DFT results

[harmonic transition-state theory on rev-vdW-DF2] the reaction NH3* + Br* → NH2* + HBr* on Mo(321) (remark: this method missed its lab check on barriers; only an estimate, as no saddle converged): log10 of the forward rate constant in s⁻¹ at 200 °C, per site at unit coverages = -2.7, log10 of the forward rate constant in s⁻¹ at 300 °C, per site at unit coverages = 0.0, log10 of the forward rate constant in s⁻¹ at 400 °C, per site at unit coverages = 1.9, log10 of the site-normalized backward rate constant in s⁻¹ at unit coverages, 300 °C = 11.7
[harmonic transition-state theory on RPBE//rev-vdW-DF2] the reaction CH3C(C)C(C)CH2* + O* → CH3C(C)C(C)CH* + OH* on Ru(10-11): log10 of the forward rate constant in s⁻¹ at 200 °C, per site at unit coverages = -5.8, log10 of the forward rate constant in s⁻¹ at 300 °C, per site at unit coverages = -2.5, log10 of the forward rate constant in s⁻¹ at 400 °C, per site at unit coverages = -0.1, log10 of the site-normalized backward rate constant in s⁻¹ at unit coverages, 300 °C = 3.1
[harmonic transition-state theory on RPBE//rev-vdW-DF2] reaction Rh(MeCp)(chd)* + H* → Rh(chd)* + MeCpH* on Rh(111), MeCpH: 1-methylcyclopentadiene, chd: 1,3-cyclohexadiene (remark: the saddle is only one stage's, and another may be higher; DFT didn't follow the whole path; the saddle is mainly another motion than the bond's breaking): log10 of the forward rate constant in s⁻¹ at 200 °C, per site at unit coverages = 1.5, log10 of the forward rate constant in s⁻¹ at 300 °C, per site at unit coverages = 3.4, log10 of the forward rate constant in s⁻¹ at 400 °C, per site at unit coverages = 4.7, log10 of the site-normalized backward rate constant in s⁻¹ at unit coverages, 300 °C = -5.3
[harmonic transition-state theory on optB88-vdW//rev-vdW-DF2] reaction cod* → cyclo[CCH2CH2CHCHCH2CH2CH]* + H* on Ir(111), cod: 1,5-cyclooctadiene (remark: the same calculation in rev-vdW-DF2 missed its lab check on barriers): log₁₀ of the forward rate constant k_f (s⁻¹) at 200 °C = 11.3, log₁₀ of the forward rate constant k_f (s⁻¹) at 300 °C = 11.5, log₁₀ of the forward rate constant k_f (s⁻¹) at 400 °C = 11.7, log10 of the site-normalized backward rate constant in s⁻¹ at unit coverages, 300 °C = 7.5, log10 of the reaction probability per gas-surface collision at 300 °C = 0.0